Simulation summary

| crystal | space group | method | remark | relative energy vs. the sphalerite-type polymorph [meV/atom] |
|---|---|---|---|---|
| SiGe | Pmma | LDA | - | -1.48 |
| GaAs | P6<sub>3</sub>/mmc | revTPSS | doubtful: it includes the strain energy of another functional's geometry | 273.4 |
| BP | R-3m | GFN1-xTB (tight binding) | - | -121.5 |
| B1 ZnSe | - | PET-OMAD-S (machine-learned potential) | - | 257.6 |
| B1 MgTe | - | r2SCAN0 | doubtful: it includes the strain energy of another functional's geometry | 75.03 |
| BeSe | P-3m1 | SevenNet-l3i5+D3(BJ) (machine-learned potential) | - | 87.29 |
| B1 ZnO | - | GGA-PBEsol | - | 103.4 |
| WZ AlAs | - | GFN1-xTB (tight binding) | - | 0.26 |
| wurtzite MgSe | - | r²SCAN | - | -5.17 |
| GaSb | P4<sub>2</sub>/mnm | vdW-DF-C09 | - | 95.39 |
| hexagonal ZnTe | P6<sub>3</sub>mc | LDA | - | 6.89 |
| CdSe | P6<sub>3</sub>/mmc | r²SCAN | doubtful: it includes the strain energy of another functional's geometry | 139.8 |
| wurtzite HgS | - | r2SCAN+D3(BJ) | - | 1.95 |
| wurtzite BeO | P6<sub>3</sub>mc | GGA-PBEsol | - | -7.01 |